Crystal & Symmetry & System & Functional & Remark & ω$_{max}$(Γ) [cm⁻¹] \\
\hline
Cr$_{4}$TaTi & F$\bar{4}$3m, No. 216 & +1% biaxial strain in the (110) plane & MACE-MPA-0 (machine-learned potential) & without LO-TO splitting & 299 \\
CuC$_{4}$N$_{2}$H$_{4}$Cl$_{2}$ & C2/m, No. 12 & at 6 GPa & r2SCAN+D3(BJ) & without LO-TO splitting & 3275 \\
YGaTe2 & Amm2 & - & PET-MAD-S 1.6 (machine-learned potential) & without LO-TO splitting & 191 \\
ordered Zr$_{0.5}$Ti$_{0.5}$CoCuIn & P$\bar{4}$m2, No. 115 & - & DFT (PBEsol) & without LO-TO splitting & 237 \\